Computed values

At the r2SCAN0 level, BOF [I4mm] shows a calculated smallest direct gap of 10.10 eV, a density of 0.47 g/cm³ and a decomposition energy (negative if stable) of 49 meV per atom. At the DFT-r2SCAN level, BaCdSnTe4 [I-4] shows a calculated smallest direct gap of 0.75 eV. According to DFT-HSE06, NaBaP [P-62m] has a calculated smallest direct gap of 1.55 eV, a density of 3.74 g/cm³ and a decomposition energy (negative if stable) of -82 meV per atom. According to DFT-HSE06, KTlPb2S3 [Cc] has a calculated smallest direct gap of 1.91 eV. At the r2SCAN+rVV10 level, Sr4Ni11O25 [P-1] shows a calculated smallest direct gap of 0.84 eV. At the DFT-HSE06 level, NaAgP2S6 [F222] shows a calculated smallest direct gap of 3.04 eV, a density of 2.12 g/cm³ and a decomposition energy (negative if stable) of 62 meV per atom. According to DFT-HSE06, Ti3Pt4Sb4 [Amm2] has a calculated smallest direct gap of 1.24 eV. At the r2SCANh level, Pb2LuSbO6 [P2_1/c] shows a calculated smallest direct gap of 3.91 eV, a calculated band gap with SOC of 3.52 eV, a density of 9.60 g/cm³ and a decomposition energy (negative if stable) of 30 meV per atom. According to DFT-r2SCAN, LaLuAl2O6 [Pmn2_1] has a calculated smallest direct gap of 5.64 eV. At the DFT-HSE06 level, Tl2AuNbO4 [Cm] shows a calculated smallest direct gap of 2.68 eV. According to DFT-HSE06, KAgF2 [I41/amd] has a calculated smallest direct gap of 3.91 eV, a density of 4.39 g/cm³ and a decomposition energy (negative if stable) of 7 meV per atom. According to DFT-r2SCAN, MgBeH4 [Ama2] has a calculated smallest direct gap of 5.05 eV. According to r2SCAN+rVV10, Na2LiSb [P63/mmc] has a calculated smallest direct gap of 1.28 eV. As measured, CsCdF3 (Pm-3m) has a density of 5.639 g/cm³ (perovskite (cubic), 298 K, X-ray). At the r2SCAN0 level, cubic perovskite caesium cadmium fluoride [Pm-3m] shows a calculated smallest direct gap of 8.10 eV, a density of 5.68 g/cm³ and a decomposition energy (negative if stable) of -17 meV per atom. At the DFT-HSE06 level, Ba2HgAs2 [I4/mmm] shows a calculated smallest direct gap of 1.08 eV. At the DFT-HSE06 level, PbCl2-type BaBrCl [Pnma] shows a calculated smallest direct gap of 6.03 eV. At the r2SCAN+rVV10 level, SrLa2Se4 [I-42d] shows a calculated smallest direct gap of 2.25 eV. At the DFT-HSE06 level, CuSiNS [Pca2_1] shows a calculated smallest direct gap of 3.05 eV. According to DFT-HSE06, TlAg2BS3 [Pmmn] has a calculated smallest direct gap of 2.51 eV. According to DFT-HSE06, RbYS4 [P4/nbm] has a calculated smallest direct gap of 2.42 eV. According to r2SCAN+U+rVV10, RbFeCl3 [Cmmm] has a calculated smallest direct gap of 2.84 eV. At the DFT-HSE06 level, SrAu2O2 [I4_1/amd] shows a calculated smallest direct gap of 2.22 eV. At the r2SCAN+D4 level, AlNbCl8 [Pmmn] shows a calculated smallest direct gap of 2.41 eV. At the DFT-HSE06 level, Ba2ThHfO6 [C2/m] shows a calculated smallest direct gap of 5.96 eV, a density of 7.94 g/cm³ and a decomposition energy (negative if stable) of 38 meV per atom.